ZnLa7Cl12 [R-3, rhombohedral] by r2SCAN+rVV10 => energy above the convex hull 76 meV atom⁻¹, cohesive energy (E_coh) 4.62 eV/atom, volumetric mass density 4.04 g/cm^3
Bi2MoZr6 [P-62m, hexagonal] by DFT-r2SCAN => Zr 4d PDOS at EF (states/eV/Zr atom) 0.68, Mo 4d PDOS at EF (states/eV/Mo atom) 0.49, Bi 6s PDOS at EF (states/eV/Bi atom) 0.005, Bi 6p PDOS at EF (states/eV/Bi atom) 0.073
MgFeIr2 [Fm-3m] by DFT-r2SCAN => elastic shear modulus 109 GPa, elastic modulus 278 GPa, lateral contraction ratio ν 0.28, volumetric mass density 13.8 g/cm^3, bulk modulus 211 GPa, universal anisotropy index A^U 0.40
SnCu6O8 [Fm-3m, cubic] by DFT-HSE06 => calculated minimum direct energy gap 2.49 eV, calculated band gap with SOC 2.45 eV
C8H8Br4 [P21/c] by r2SCAN+rVV10 => me* 5.10 m_e
Ga12Zn3Ag [C2/m, monoclinic] by DFT-r2SCAN => ε2 at 3 eV excluding the intraband (Drude) term 7.7, ε2 at 5 eV excluding the intraband (Drude) term 1.8
YAgTeS [R-3m] by r2SCAN+rVV10 => 4d orbital population per Ag atom (occupied states) 9.9, Ag 4d-band center vs. VBM (occupied states) -3.90 eV, 4d orbital population per Y atom (occupied states) 1.8, 5s orbital population per Te atom (occupied states) 1.8, Te 5s-band center vs. VBM (occupied states) -11.03 eV, 5p orbital population per Te atom (occupied states) 4.8
Eu2AsI [R-3m] by r2SCAN+rVV10 => EFG Vzz (Eu) 5.06 ×10²¹ V/m², EFG asymmetry parameter η at the Eu site 0.00, magnitude of CQ(Eu) 111 MHz, max. NQR freq. (Eu) 33.2 MHz, EFG Vzz (As) 2.80 ×10²¹ V/m², EFG asymmetry parameter η at the As site 0.00
Li2ZrI6 [R-3] by r2SCAN shifted to the HSE06 gap + spin-orbit coupling => calculated E_onset − Eg 0.13 eV, direct-transition absorption onset at α = 10 × 10⁴ cm⁻¹ 2.62 eV, direct absorption coefficient at 589 nm 0.00 per μm, theoretical maximum power conversion efficiency of a 0.5 μm thick solar cell from direct absorption 14.7 %
AmNaFr2Cl6 [Fm-3m, cubic] by r2SCAN+rVV10 => total magnetic moment per atom 0.60 Bohr magnetons per atom
Ni5Fe2Zr2 [C2/m, monoclinic] by DFT-r2SCAN (remark: metallic, and in good metals electrons carry most of the heat) => Pugh's ratio B/G 2.60, longitudinal wave speed cL 5.67 km s⁻¹, shear-wave speed cs 2.86 km s⁻¹, mean sound speed 3.20 km s⁻¹, Debye temperature 404 K, minimal lattice thermal conductivity (k_min) 1.1 W m-1 K-1
PtCo3 [Pmmn, orthorhombic] by DFT-r2SCAN => real permittivity ε′ at 633 nm -10, ε″(633 nm) 39
Co2YLaSi4 [Pm, monoclinic] by DFT-r2SCAN => La 5d PDOS at EF (states/eV/La atom) 0.48, La 4f PDOS at EF (states/eV/La atom) 0.080, Y 4d PDOS at EF (states/eV/Y atom) 0.45, Co 3d PDOS at EF (states/eV/Co atom) 0.55, Si 3p PDOS at EF (states/eV/Si atom) 0.19
Ga2PtLaGe [I4mm, tetragonal] by DFT-r2SCAN => La 5d PDOS at EF (states/eV/La atom) 0.35, La 4f PDOS at EF (states/eV/La atom) 0.076, Pt 5d PDOS at EF (states/eV/Pt atom) 0.13, Ga 4s PDOS at EF (states/eV/Ga atom) 0.053, Ga 4p PDOS at EF (states/eV/Ga atom) 0.20, Ge 4s PDOS at EF (states/eV/Ge atom) 0.019
La2In3Si2 [C2/m] by DFT-r2SCAN => ε2 at 0.5 eV excluding the intraband (Drude) term 57, ε2 at 0.75 eV excluding the intraband (Drude) term 57, ε2 at 1 eV excluding the intraband (Drude) term 45, ε2 at 1.25 eV excluding the intraband (Drude) term 35, ε2 at 1.5 eV excluding the intraband (Drude) term 32, ε2 at 2 eV excluding the intraband (Drude) term 21
In9Ni4Nd11 [Cmmm, orthorhombic] by DFT-r2SCAN => plasma energy ħω_p 2.32 eV, √⟨v_F²⟩ 2.95 ×10⁵ m/s, ρλ 30.8 ×10⁻¹⁶ Ω m², lowest plasma frequency ωp 1.55 eV, largest principal plasma frequency 3.25 eV, ρ × λ (best axis) 15.9 ×10⁻¹⁶ Ω m²
ZrMg8 [I4/mmm, tetragonal] by DFT-r2SCAN => ε2 at 0.5 eV excluding the intraband (Drude) term 74, ε2 at 0.75 eV excluding the intraband (Drude) term 62, ε2 at 1 eV excluding the intraband (Drude) term 51, ε2 at 1.25 eV excluding the intraband (Drude) term 52, ε2 at 1.5 eV excluding the intraband (Drude) term 45, ε2 at 2 eV excluding the intraband (Drude) term 32
Y4MgS5 [I4/m] by DFT-r2SCAN => Y 4d PDOS at EF (states/eV/Y atom) 0.67, S 3p PDOS at EF (states/eV/S atom) 0.058
BiSnZr6 [Amm2, orthorhombic] by DFT-r2SCAN => resistivity × MFP, worst axis 28.6 ×10⁻¹⁶ Ω m²
Ni5Mg2B2As [P4/mbm, tetragonal] by DFT-r2SCAN => formation enthalpy -0.31 eV/atom
Ga2Ni7Y3 [R-3m, rhombohedral] by DFT-r2SCAN => formation enthalpy -0.48 eV/atom
V2InCs2F7 [I4/mmm, tetragonal] by r2SCAN+U => magnitude of CQ(In) 3.28 MHz, max. NQR freq. (In) 0.546 MHz, EFG Vzz (V) -1.48 ×10²¹ V/m², EFG asymmetry parameter η at the V site 0.00, magnitude of CQ(V) 1.86 MHz, max. NQR freq. (V) 0.398 MHz
Y5P4S [I4/m, tetragonal] by DFT-r2SCAN => Y 4d PDOS at EF (states/eV/Y atom) 0.28, P 3p PDOS at EF (states/eV/P atom) 0.062, S 3p PDOS at EF (states/eV/S atom) 0.037
PbSrI4 [P2/m, monoclinic] by r2SCAN+rVV10 => energy above the convex hull 7 meV atom⁻¹, cohesive energy (E_coh) 3.14 eV/atom, volumetric mass density 5.07 g/cm^3, energy of formation including the spin-orbit interaction -1.277 eV/atom
Ce3LiK3S8 [R-3m, rhombohedral] by r2SCAN+rVV10 => splitting of the top two valence bands 0.05 eV
Ga2PtIrCo2Mn2 [P-4m2, tetragonal] by DFT-r2SCAN => real permittivity ε′ at 633 nm 11, ε″(633 nm) 14
Al8La3Ca [P3m1, trigonal] by DFT-r2SCAN => ε2 at 0.5 eV excluding the intraband (Drude) term 98, ε2 at 0.75 eV excluding the intraband (Drude) term 54, ε2 at 1 eV excluding the intraband (Drude) term 39, ε2 at 1.25 eV excluding the intraband (Drude) term 34, ε2 at 1.5 eV excluding the intraband (Drude) term 31, ε2 at 2 eV excluding the intraband (Drude) term 27
CuV2 [P2_1/m, monoclinic] by DFT-r2SCAN => distance between nearest copper atoms 2.46 Å, distance between nearest vanadium atoms 2.46 Å
Co2La2Ge2C [C2/m, monoclinic] by DFT-r2SCAN => plasma energy ħω_p 2.38 eV, √⟨v_F²⟩ 2.96 ×10⁵ m/s, ρλ 28.1 ×10⁻¹⁶ Ω m², lowest plasma frequency ωp 1.81 eV, largest principal plasma frequency 2.69 eV, ρ × λ (best axis) 22.4 ×10⁻¹⁶ Ω m²
FeCu2Br6 [C2/c, monoclinic] by r2SCAN+U+rVV10 => total magnetic moment per atom 0.11 Bohr magnetons per atom
BiY4As2Te [P2/m, monoclinic] by r2SCAN+rVV10 => mean Bader basin volume V_Bader of Y 16.3 Å3, mean Bader basin volume V_Bader of Bi 41.9 Å3, mean Bader basin volume V_Bader of As 34.7 Å3, mean Bader basin volume V_Bader of Te 40.1 Å3
Y8PTe4Se3 [R-3m, rhombohedral] by r2SCAN+rVV10 => N(EF) 0.37 per eV per atom